The (11-20) face of rhombohedral In2PSb (space group R3m) (8.9 Å slab) was studied in PET-OMAD-S (machine-learned potential), where its surface energy equals 0.44 J/m². The (110) face of alpha-tungsten monoboride (space group I4_1/amd) (5.5 Å slab) was studied in r²SCAN, where its surface energy equals 2.64 J/m². The (11-20) face of WZ aluminium arsenide (10.0 Å slab) was studied in PBEsol+D3(BJ) (remark: doubtful: it includes the strain energy of another functional's geometry), where its surface energy equals 1.02 J/m². The (11-20) face of L11 CuNi (space group R-3m) (6.2 Å slab) was studied in DFT-LDA (remark: doubtful: it includes the strain energy of another functional's geometry), where its surface energy equals 2.58 J/m². Within EAM (force field), the (111) face of face-centered cubic cobalt metal (12.2 Å slab) is found to have a surface energy of 2.33 J/m². In the lab, Co (Fm-3m) shows a mean surface energy of 1.95 J/m² (solid at melting point). The (010) face of monoclinic HfSi2Ti (space group P2_1/m) (3.7 Å slab) was studied in SevenNet-l3i5 (machine-learned potential), where its surface energy equals 1.97 J/m². Within Tersoff (force field), the (110) face of cubic zinc(II) oxide (space group F-43m) (11.3 Å slab) is found to have a surface energy of 0.65 J/m². The (001) face of MnP-type rhodium monogermanide (13.0 Å slab) was studied in PET-OMat-S (machine-learned potential), where its surface energy equals 1.38 J/m². Within revPBE+D3(BJ), the (111) face of cubic lithium sulphide (9.9 Å slab) (remark: doubtful: it includes the strain energy of another functional's geometry) is found to have a surface energy of 0.78 J/m². The (100) face of orthorhombic Ge2PtZr (space group Pmn2_1) (4.1 Å slab) was studied in PET-OMat-S (machine-learned potential), where its surface energy equals 1.07 J/m². Within GGA-PBE, the (001) face of orthorhombic bismuth triselenide (space group Pnma) (11.4 Å slab) is found to have a surface energy of 0.18 J/m². The (100) face of orthorhombic Cu3Sn (space group Pmmn) (4.3 Å slab) was studied in revPBE (remark: doubtful: it includes the strain energy of another functional's geometry), where its surface energy equals 0.71 J/m². The (110) face of tetragonal CNTiV (space group P4/mmm) (6.2 Å slab) was studied in PET-MAD-S 1.6 (machine-learned potential), where its surface energy equals 1.41 J/m². The (010) face of orthorhombic AsNbPTa (space group Imm2) (10.3 Å slab) was studied in DFT-LDA (remark: doubtful: it includes the strain energy of another functional's geometry), where its surface energy equals 2.90 J/m². Within GGA-PBE, the (001) face of monoclinic ClHg2P3 (space group C2/c) (3.7 Å slab) (remark: doubtful: it includes the strain energy of another functional's geometry) is found to have a surface energy of 0.28 J/m². The (100) face of tetragonal As2Ru2Sr (space group I4/mmm) (6.2 Å slab) was studied in GGA-PBE (remark: doubtful: it includes the strain energy of another functional's geometry), where its surface energy equals 1.40 J/m².